When MoO2Cl2 adsorbed on a full inhibitor layer of dichlorodimethylsilane (bound by SiMe2Cl2 + H* → SiC2H6Cl* + HCl; 2.8 per nm²), less one molecule per cell, on non-crystalline SiO2 with 4.1 surface OH groups per square nanometer (A = 1.45 nm², P = 10 Pa) is calculated with transition-state theory on rev-vdW-DF2//r²SCAN+rVV10 (remark: not checked against measurements; one patch of a glass that a learned potential made; the slab has a lower form; with estimated vibrations), the base-10 logarithm of the equilibrium fractional coverage of the intact adsorbate at 400 °C, without reactions is -9.7.

When HfI4 adsorbed on a full inhibitor layer of butylphosphonic acid (bound by BuPO3H2 → PC4H10O3* + ½ H2; 5.7 per nm²) on bare Ru(0001) (1.57 nm² cell, gas at 10 Pa) is calculated with transition-state theory on rev-vdW-DF2//r²SCAN+rVV10 (remark: not checked against measurements; the reference layer relaxed to a lower form; with estimated vibrations), the base-10 logarithm of the equilibrium fractional coverage of the intact adsorbate at 250 °C, without reactions is -9.1.

We ran transition-state theory on optB88-vdW//r²SCAN+rVV10 on RuO4 adsorbed on a full inhibitor layer of methanesulfonic acid (bound by MeSO3H + NH2* → CH3SO3* + NH3; 3.4 per nm²), less one molecule per cell, on a-Si3N4 slab terminated by NH2 (4.3 nm⁻²) and NH (4.3 nm⁻²) (A = 1.16 nm², P = 10 Pa) (remark: not checked against measurements; one patch of a glass that a learned potential made; the slab has a lower form; with estimated vibrations) and found that its base-10 logarithm of the equilibrium fractional coverage of the intact adsorbate at 250 °C, without reactions is -4.6.